Task: estimate the PBEsol result for divanadium nitride (I41/amd, No. 141).
Answer: lattice constant a 3.966 Å, lattice constant c 7.950 Å, density 6.156 g/cm³, mean distance to the nearest neighbour 1.928 Å and shortest distance between two atoms 1.928 Å
In experiments on V2N (hexagonal, P-31m), the density is 5.99 g/cm³ (theoretical density).

Q: What does PBEsol give for the neutral Si(Ge) defect (site 3 of 5) in ordered Sn0.1Si0.4Ge0.5 (Cm, No. 8) (30-atom cell, from the pure elements)?
A: The formation energy is -0.01 eV.

Task: estimate the HSE06 result for a (110)-oriented surface of tiemannite (mercury selenide) (6.6 Å film).
Answer: calculated band gap 1.45 eV
As measured, bulk HgSe (F-43m) has a band gap of 0.0 eV (zero-gap material).

Q: What does PBE+D3(BJ) give for the Bi(Se) defect (site 3 of 4) in S2 Se4 Sn3 (P3m1, No. 156) (25% Bi)?
A: The lattice constant a is 3.763 Å, the lattice constant c is 18.46 Å, the mean distance from the doped site to its 3 nearest neighbours is 3.034 Å and the change in volume per atom is 2.924 %.